[r2SCAN] In-Ga-Zn oxide (amorphous, 3:1:2 metal atomic ratio), O atom (bonded to 3 In and 1 Ga at 2.04 to 2.22 Å), defect-free quenched configuration #3 (remark: such values missed their lab check; a learned potential made the glass): ¹⁷O NMR quadrupolar coupling parameter C_Q = -2.26 MHz, electric field gradient asymmetry parameter = 0.83
[DD-RSH-CAM] GaSb, substitutional W on the Ga site (remark: an unsure finite-size correction): zero-phonon line energy E_ZPL for capture of an electron by the defect with charge +1 = 0.65 eV, reorganisation energy λ for electron capture by a centre of charge +1 = 0.14 eV, average phonon energy for electron capture in charge state +1 = 15 meV, HR factor S, lower limit (e⁻ capture, charge state +1) = 9.4, classical electron capture barrier for charge state +1 = 0.47 eV, emission peak energy for radiative electron capture in charge state +1 = 0.51 eV
[optB88-vdW//rev-vdW-DF2] adsorption system SiH3OC(CH3)(CHC(CH3)(O)) on nickel (111) (remark: the same calculation in rev-vdW-DF2 missed its lab check on binding energies; a lower, chelated state may have been missed; some starts fell apart, so it may be short-lived): harmonic-oscillator adsorption free energy at 10 Pa, 200 °C = 0.37 eV, harmonic-oscillator adsorption free energy at 10 Pa, 300 °C = 0.64 eV, harmonic-oscillator adsorption free energy at 10 Pa, 400 °C = 0.90 eV
[r2SCAN+rVV10] a-SiO2 (4.1 OH/nm²), 1-hexyne adsorbed, slab cell with a surface area of 1.45 nm² (remark: one patch of a glass that a learned potential made; the slab has a lower form): shortest distance from the molecule's C to the surface's H = 2.22 Å, net Bader charge of the adsorbed molecule = 0.07 e
[LAK] NbPbS2 (space group P63/mmc), at the r2SCAN equilibrium geometry: G/A (ballistic) across (0001) = 0.134 ×10¹⁵ S/m², G/A (ballistic) across (10-10) = 0.361 ×10¹⁵ S/m², G/A (ballistic) across (11-20) = 0.342 ×10¹⁵ S/m², G/A (ballistic) across (10-11) = 0.364 ×10¹⁵ S/m²
[PBEsol] CuBaP (space group P63/mmc), at the r2SCAN equilibrium geometry: average Fermi velocity = 4.59 ×10⁵ m/s
[r2SCAN] GaAs, As monovacancy, N↑ − N↓ equivalent to 1 μB at q = 0 and 0 μB at q = -1 (remark: one charge is never the lowest (negative U); one vibration describes it poorly; from an extrapolated curve; such values missed their lab check): Huang–Rhys factor in charge state 0, starting from the geometry of charge state -1 = 40
[ωB97M(2)//PBE0-D3(BJ)] gas-phase reaction SiH3(OCH2CF3) → SiH3 + OCH2CF3 (remark: not checked against measurements): BDE_298 = 467.7 kJ/mol
[transition-state theory on r2SCAN+rVV10 (no better than guessing on published processes)] bare Ru(0001) as against amorphous SiO2 with 4.1 × 10¹⁴ OH/cm², initial uptake of bis(cyclopentadienyl)ruthenium after the inhibitor bis(dimethylamino)dimethylsilane (100 Pa; a layer with a one-molecule gap in each cell wherever it stays), precursor supplied at 10 Pa (remark: this method missed its lab check on sticking probabilities; first steps on ideal surfaces, not a film's selectivity; one patch of a glass that a learned potential made; the slab has a lower form; this approach missed its lab check on selectivity; uptake on Ru(0001) is rough; uptake on SiO2 may be too high): log10 of the uptake selectivity for Ru(0001) over SiO2 (ratio of rates) at 150 °C = 24.8, log10 of the uptake selectivity for Ru(0001) over SiO2 (ratio of rates) at 250 °C = 21.0, log10 of the uptake selectivity for Ru(0001) over SiO2 (ratio of rates) at 350 °C = 18.4
[harmonic transition-state theory on RPBE//rev-vdW-DF2] reaction Ta(N(CH3)2)2* → Ta(N(CH3)2)* + N(CH3)2* on N-terminated ε-TaN(10-11): log10 k_fwd (s⁻¹) at 200 °C = 1.6, log10 k_fwd (s⁻¹) at 300 °C = 3.5, log10 k_fwd (s⁻¹) at 400 °C = 4.8, log10 of the reverse reaction rate per site in s⁻¹ at unit coverages and 300 °C = 1.4
[HSE06 on r2SCAN geometries] In-Ga-Zn oxide (amorphous, 4:2:3 metal atomic ratio), In atom (bonded to 6 O; 3.99 Å from the defect) at interstitial H (charge -1; as H on metal; nearest metals In at 1.8 Å, Zn at 2.3 Å, In at 2.8 Å, Zn at 3.0 Å and Zn at 3.1 Å) (remark: such values missed their lab check, which had only other elements; a learned potential made the glass; usually not the lowest form at this charge): nuclear quadrupole interaction constant C_Q(¹¹⁵In) = -135 MHz
[transition-state theory on optB88-vdW//r2SCAN+rVV10] Cu (111), bare, reaction [C3H7Cl2Si]* + HfCp(NMe2)3 → NMe2* + [C3H7Cl2Si]Hf(C5H5)(NMe2)2* (HfCp(NMe2)3 = (cyclopentadienyl)tris(dimethylamido)hafnium) at a full inhibitor layer of trichloro(propyl)silane (bound by Si(nPr)Cl3 → SiC3H7Cl2* + Cl*; 2.0 per nm²), 1.48 nm² surface unit cell, gas-phase pressure of 10 Pa (remark: not checked against measurements; an unconfirmed saddle; with estimated vibrations): lg(k/s⁻¹) for the reaction starting from the adsorbed state, 250 °C = -1.0
[r2SCAN+rVV10] 4H-SiC(0001), with one H on each top Si atom, after replacing 12.2 H per nm² by F, A = 0.98 nm² per surface cell (remark: a rebuilt layer, which a real surface needn't reach; on the hexagonally stacked one of this polytype's two terraces): back bonds broken per computational cell = 12
[ωB97M-V//ωB97X-D3(BJ)] gas-phase dissociation Si(GeH3)(OMe)3⁺ → Si(GeH3)(OMe)2⁺ + OCH3 (remark: not checked against measurements): E_diss at 0 K = 2.40 eV
[RPBE//rev-vdW-DF2] SiI adspecies on the Si termination of tetragonal MoSi2(112) (remark: the same calculation in rev-vdW-DF2 missed its lab check; the surface itself rearranges; some starts fell apart, so it may be short-lived): formation energy w.r.t. SiH4(g) + HI(g) + H2(g) = -0.70 eV
[rev-vdW-DF2] SiH4 adsorption complex on clean Nb(110), coverage 0.81 per nm², reacted: split into SiH (on Nb) and 3 × H (on Nb), 3 Si-H bonds opened: shortest Si(adsorbate)-Nb(surface) bond length = 2.46 Å
[HSE06] trigonal Te (space group P3121), substitutional Se dopant (remark: this method missed its lab check): sole stable charge state = 0.00 e
[r2SCAN+rVV10] initially clean Si(100)-p(2×2) with buckled dimers after adsorption of 6.8 HF molecules per nm², A = 1.18 nm² per surface cell (remark: a rebuilt layer, which a real surface needn't reach): mean net atomic charge (Bader) before modification, surface Si that gains 1 added H neighbors = -0.10 e, average Bader charge on surface Si atoms with 1 added H, after surface modification = 0.72 e, avg. Si-Si back bond length, surface before modification, intact bonds, surface Si with 1 added H = 2.367 Å, average backbond length to Si after the modification for surface Si bound to 1 of the added H (intact backbonds only) = 2.353 Å
[r2SCAN+rVV10//rev-vdW-DF2] reaction TiI4* + SiCl3* → TiI3* + SiCl3I* on Si-terminated C49-TiSi2(021) (axes a < c < b) (remark: this method puts whole depositions too far uphill; the surface itself rearranges): reaction energy for separately adsorbed reactants and products = 0.98 eV
[binary-encounter-Bethe (BEB) theory on Hartree-Fock orbitals with an ωB97M-V threshold] gaseous Si(iBu)F2, name: difluoro(isobutyl)silicon (remark: not checked against measurements): total EI cross section (10 eV) = 0.194 Å², total EI cross section (12 eV) = 0.412 Å², total EI cross section (15 eV) = 1.19 Å², total EI cross section (20 eV) = 3.81 Å², total EI cross section (30 eV) = 8.58 Å², total EI cross section (50 eV) = 13.0 Å²
[ωB97M-V/SMD//B3LYP-D4] the aqueous cleavage of the Si-H bond of SiH(SiH3)2-H (a cluster model of silicon) by H3PO4, 3 further explicit waters, etchant at 1 mol/L, direct path with no adduct (remark: this method missed its lab check): gas-phase electronic energy component of the Gibbs free energy of activation at 25 °C = 76.5 kJ/mol, continuum solvation term of the activation Gibbs energy ΔG‡ at 25 °C = -11.3 kJ/mol, zero-point correction to the Gibbs free energy barrier at 25 °C = -4.8 kJ/mol, thermal enthalpy correction to ΔG‡ (excluding ZPE) at 25 °C = -0.9 kJ/mol, entropic contribution (−TΔS‡) to the Gibbs free energy of activation at 25 °C = 53.4 kJ/mol
[r2SCAN] AlRu (space group Pm-3m), suspended 1.84 nm diameter [100]-oriented nanowire, Al30Ru30 per period, 60 atoms in total (remark: magnetic here, unlike the bulk, perhaps spuriously; functionals differ widely on its moments): largest local magnetic moment on any atom = 1.16 μ_B, minimum local magnetic moment (negative if antiparallel to the largest) = -1.16 μ_B, signed sum of atomic magnetic moments in the 60-atom cell = 0.01 μ_B
[HSE06] CuAu-I ordered In0.5Ga0.5As, In monovacancy, N↑ − N↓ equivalent to 1 μB at q = 0 and 2 μB at q = -1 (remark: a lower electronic state was found; such values missed their lab check): relaxation energy in charge state 0, from the equilibrium geometry of charge state -1 = 0.07 eV, Huang–Rhys factor in charge state 0, starting from the geometry of charge state -1 = 7.6, effective phonon energy at charge 0, 0/-1 configuration coordinate = 7 meV, relaxation energy in charge state -1, from the equilibrium geometry of charge state 0 = 0.39 eV, Huang–Rhys factor in charge state -1, starting from the geometry of charge state 0 = 47, effective phonon energy at charge -1, 0/-1 configuration coordinate = 8 meV
[B2GP-PLYP-D3(BJ)//ωB97X-D3(BJ)] GeCl2(NiPr2)⁻ + Cl dissociation channel of electron attachment to an isolated GeCl3(NiPr2) molecule (remark: not checked against measurements): thermochemical threshold at 0 K = 0.79 eV
[r2SCAN+rVV10] clean GaN(0001)-2×2 with Ga adatoms, strained by −3.0% in its plane, neutral Al atom on Ga's site, lateral cell area of 0.99 nm²: Bader charge of the Al atom (in an adatom's place) = 1.06 e, Bader charge of the Al atom (in the top atomic layer (a site that bears an adatom)) = 2.29 e, Bader charge of the Al atom (in the top atomic layer (a threefold site)) = 2.45 e, Bader charge of the Al atom (in the third atomic layer) = 2.50 e, Bader charge of the Al atom (in the fifth atomic layer) = 2.50 e
[rev-vdW-DF2] SiClI2(a) → SiClI(a) + I(a) on the Si-terminated (110) face of Mo3Si (remark: this method missed its lab check): energy barrier for the surface reaction from the adsorbed initial state = 0.19 eV
[RPBE//PBE0-D3(BJ)] gas-phase reaction AlI → Al + I (remark: not checked against measurements): enthalpy of reaction at 298 K = 333.9 kJ/mol
[r2SCAN] In-Ga-Zn oxide (amorphous, 4:1:1 metal atomic ratio), O atom (bonded to 3 In at 2.10 to 2.15 Å), defect-free quenched configuration #1 (remark: such values missed their lab check; a learned potential made the glass): ¹⁷O NMR quadrupolar coupling parameter C_Q = 5.61 MHz, electric field gradient asymmetry parameter = 0.32
[transition-state theory on r2SCAN+rVV10] bare Ru(0001), reaction [C5H6O2]H* + MoO2Cl2 → [C5H6O2]MoOCl2(OH)* at a full inhibitor layer of acetylacetone (enol) (bound by Hacac → C5H7O2* + ½ H2; 2.5 per nm²), 1.57 nm² cell, gas at 10 Pa (remark: not checked against measurements; the product can fall back, so it assumes a further step that takes 1 s; with estimated vibrations): log10(net TOF / s⁻¹) at 250 °C, without competing reactions = 4.2, log10(net TOF / s⁻¹) at 400 °C, without competing reactions = 4.1, log10(net TOF / s⁻¹) at 550 °C, without competing reactions = 1.7
[r2SCAN+rVV10] free-standing (101)-cut membrane of rutile-structured TiO2 (P42/mnm) comprising 10 cationic layers, unpassivated (remark: the same calculation in HSE06 missed its lab check; the k-mesh can miss a band edge): ionisation energy I from bulk E_v (mean of top and bottom faces) = 6.90 eV
[TASK] O-vacancy complex with 2 N in place of 2 neighboring O, near the interface between amorphous HfO2 and the amorphous InGa3Zn2O8 beneath it, 0.7 Å into the a-InGa3Zn2O8 from interface 1 (remark: one site in one model; a metastable level in HSE06; the defect moves or rebonds away from this site; includes a wider rearrangement of the stack; the same calculation in HSE06 missed its lab check): thermodynamic charge-state transition energy (+2/+1) measured from the valence band top of amorphous InGa3Zn2O8 = 1.25 eV, thermodynamic charge-state transition energy (+1/0) measured from the valence band top of amorphous InGa3Zn2O8 = 1.21 eV
[a collision-limit estimate on PBE0-D3(BJ)] gas-phase reaction AlMe(NH2)2 → Al(NH2)2 + Me (remark: not checked against measurements): upper bound on log10(k∞/s⁻¹) at 200 °C = -19.6, upper bound on log10(k∞/s⁻¹) at 300 °C = -13.0, upper bound on log10(k∞/s⁻¹) at 400 °C = -8.4